an O vacancy in a stack of monoclinic HfO2(010) between TiN(001) electrodes with 7.5 more O per nm², 4.4 Å from the electrode's outer plane at interface 2, in the monoclinic HfO2, at a site bonded to 3 Hf, 9.4×10¹³ per cm² by LAK (remark: one site in one model; only its sign was checked against measurements) => electron barrier shift (positive for an increase in effective work function) -0.54 eV
oxygen vacancy in TiN(001)/m-ZrO2(010)/TiN(001) stack (+5.5 O/nm²), monoclinic ZrO2 region, 4.2 Å away from the last atomic plane of the electrode at interface 2, bonded to 3×Zr, 9.2×10¹³ cm⁻² by LAK (remark: one site in one model; only its sign was checked against measurements) => electron barrier shift (positive for an increase in effective work function) -0.35 eV
single missing O atom in a stack of amorphous HfO2 between two W(110) electrodes, site coordinated to 1 Hf and 3 W, 1.3 Å from the electrode's surface plane at interface 2, 8.8×10¹³ cm⁻² by LAK (remark: one site in one model; only its sign was checked against measurements) => electron barrier shift (positive for an increase in effective work function) 0.04 eV
substitutional oxygen on the nitrogen site in an orthorhombic Hf0.5Zr0.5O2 capacitor with TiN(111) top and bottom electrodes, 3.5 Å deep in the electrode from interface 1, site with 6 Ti nearest neighbours, areal density 6.3×10¹³ cm⁻² by DFT (PBEsol) (remark: one site in one model; the oxide holds a little charge at the Fermi level; only its sign was checked against measurements) => electron barrier shift (positive for an increase in effective work function) 0.00 eV
oxygen vacancy in an O-rich Mo(110)/a-Al2O3/Mo(110) stack (6.2 additional O per nm²), site coordinated to 1 Al and 3 Mo, 1.2 Å from the electrode's surface plane at interface 2, 8.9×10¹³ cm⁻² by DFT (PBEsol) (remark: one site in one model; only its sign was checked against measurements) => electron barrier shift (positive for an increase in effective work function) -0.05 eV
O vacancy in an Mo(110)/monoclinic HfO2(010)/Mo(110) stack, site coordinated to 2 Hf and 2 Mo, 1.6 Å from the electrode's surface plane at interface 1, 9.4×10¹³ cm⁻² by DFT (PBEsol) (remark: one site in one model; only its sign was checked against measurements) => electron barrier shift (positive for an increase in effective work function) 0.03 eV